First-principles data

[LAK on r2SCAN geometries] a-InGaZnO (In:Ga:Zn = 2:1:3), O atom (bonded to 2 In and 2 Zn; 2.78 Å from the defect) at an O vacancy (charge 0; the missing O was bonded to 1 In and 2 Zn; nearest metals In at 1.2 Å, Zn at 2.3 Å, Zn at 2.4 Å, In at 3.0 Å and Zn at 3.1 Å) (remark: such values missed their lab check; a learned potential made the glass; includes a lasting rearrangement of the glass): C_Q(¹⁷O) = 2.98 MHz
[transition-state theory on rev-vdW-DF2//r2SCAN+rVV10] a-SiO₂ (4.1 OH/nm²), reaction [C5H15N2Si]* + Ru(tmm)(CO)3 → [C5H15N2Si]Ru(tmm)(CO)2* + CO (Ru(tmm)(CO)3 = tricarbonyl(trimethylenemethane)ruthenium) at a full inhibitor layer of tris(dimethylamino)(methyl)silane (bound by SiMe(NMe2)3 + H* → SiC5H15N2* + C2H7N; 1.4 per nm²), less one molecule per cell,, in-plane cell area 1.45 nm², pressure of the gas 10 Pa (remark: not checked against measurements; an unconfirmed saddle; one patch of a glass that a learned potential made; the slab has a lower form; with estimated vibrations): common logarithm of the forward reaction rate coefficient (per second, from the adsorbed state) at 250 °C = -11.8
[r2SCAN-D4//ωB97X-D3(BJ)] gas-phase dissociative ionization e⁻ + AuMe(CNMe) → AuMe⁺ + CNMe + 2 e⁻, CNMe: methyl isocyanide (remark: not checked against measurements): thermochemical threshold at 0 K = 11.45 eV
[HSE06 on r2SCAN geometries] amorphous InGaZnO4 of low density (4.75 g/cm³), O atom (bonded to 1 In, 1 Ga and 1 Zn; 3.47 Å from the defect) at interstitial H (charge -1; as H on metal; nearest metals In at 1.8 Å, Ga at 2.7 Å, Zn at 2.8 Å, Ga at 3.1 Å and In at 3.3 Å) (remark: such values missed their lab check; a learned potential made the glass; usually not the lowest form at this charge): C_Q(¹⁷O) = 5.42 MHz
[harmonic transition-state theory on RPBE//rev-vdW-DF2] dissociation of adsorbed CHCHC(CC)CHCHCC into adsorbed CCHC(CC)CHCHCC and H on Ru(0001): log10 k_fwd (s⁻¹) at 200 °C = 11.1, log10 k_fwd (s⁻¹) at 300 °C = 11.5, log10 k_fwd (s⁻¹) at 400 °C = 11.8, common logarithm of the rate constant of the back reaction in s⁻¹ per site, at 300 °C and unit coverages = 8.5
[transition-state theory on optB88-vdW//r2SCAN+rVV10] bare W(110), reaction CF3C2H4SH → C3H4F3S* + H* (by C-H scission), 1.13 nm² cell, gas at 10 Pa (remark: r2SCAN+rVV10 missed its lab check on sticking probabilities; with estimated vibrations): common logarithm of the forward reaction rate coefficient (per second, from the adsorbed state) at 250 °C = 6.2
[BEEF-vdW on rescaled rev-vdW-DF2 geometries] Ga in place of one W atom 3.1 Å below the Si-terminated tetragonal WSi2(112) surface (remark: the same calculation in rev-vdW-DF2 missed its lab check on pure metals): ΔE_sub (Ga from GaH₃(g) − 3/2 H₂(g), W to W(s)) = 1.49 eV, ΔE_seg (this site minus the equivalent site at 5.1 Å depth) = -0.44 eV
[RPBE on rescaled rev-vdW-DF2 geometries] outward O diffusion step at the CoSi(100) surface terminated by Co and Si, 1.3 at./nm² of O, subsurface-to-surface migration between the most stable sites, starting depth up to 2.15 Å (remark: not checked against measurements): overall ΔE‡ (no ZPE correction) = 0.27 eV